First-principles data

r2SCAN+DMFT at 600 K with a fixed double counting, paramagnetic predicts that MnCo2 (space group P-3m1) (double counting: fixed, kelvin: 600) has a theoretical paramagnetic-phase band gap from dynamical mean-field theory of 0.0 eV and a largest single-axis instantaneous local moment from dynamical mean-field theory of 3.27 μ_B. r2SCAN+DMFT at 600 K with a fixed double counting, paramagnetic predicts that Al4CoFe3 (space group P4/mmm, tetragonal) (double counting: fixed, kelvin: 600) has a theoretical paramagnetic-phase band gap from dynamical mean-field theory of 0.0 eV. r2SCAN+DMFT at 300 K with a fixed double counting, paramagnetic gives Ir2Co13 (space group P-1, triclinic) (double counting: fixed, kelvin: 300) a theoretical paramagnetic-phase band gap from dynamical mean-field theory of 0.0 eV. r2SCAN+DMFT at 600 K with a fixed double counting, paramagnetic gives FeTaB (space group P-62m, hexagonal) (double counting: fixed, kelvin: 600) a theoretical paramagnetic-phase band gap from dynamical mean-field theory of 0.0 eV. r2SCAN+DMFT at 600 K with a fixed double counting, paramagnetic predicts that CoFe4 (space group I4/mmm, tetragonal) (double counting: fixed, kelvin: 600) has a theoretical paramagnetic-phase band gap from dynamical mean-field theory of 0.0 eV, a largest persistent on-site moment along one axis in the paramagnetic DMFT solution of 2.09 μ_B and a largest single-axis instantaneous local moment from dynamical mean-field theory of 2.49 μ_B. r2SCAN+DMFT at 600 K with a fixed double counting, paramagnetic gives Mg2MnGa3 (space group Cmcm) (double counting: fixed, kelvin: 600) a theoretical paramagnetic-phase band gap from dynamical mean-field theory of 0.0 eV, a largest persistent on-site moment along one axis in the paramagnetic DMFT solution of 1.72 μ_B and a largest single-axis instantaneous local moment from dynamical mean-field theory of 2.55 μ_B.